DFT results

[HSE06] titanium orthosilicate (P2), under biaxial strain of -1.5% in the (001) plane, other dimensions fixed: calculated E_g = 5.82 eV